DFT results

Calculations on triclinic HfZrVTe2Se4 (P1) with HISS yield a highest spin magnetic moment among all atomic sites of 1.913 μ_B.
With GGA-PBEsol, we obtain for tetragonal BaAu2BiSb (P4/nmm) (remark: without LO-TO splitting) a highest-frequency Γ mode without LO–TO splitting of 166 1/cm.
Calculations on Sb at the Bi position (SbBi) (site 1 of 2) in rhombohedral MnBi2GeS6 (R3) (1 out of 6) with BEEF-vdW (remark: not the ground state; doubtful: it includes the strain energy of another functional's geometry) yield a substitution energy of 0.78 eV.
Calculations on the (010) monoclinic Y3RhNi surface (P21/m) (5.9 Å thick) with r2SCAN+rVV10 yield a density of states within about 0.2 eV of the Fermi energy of 0.682 states/eV per atom.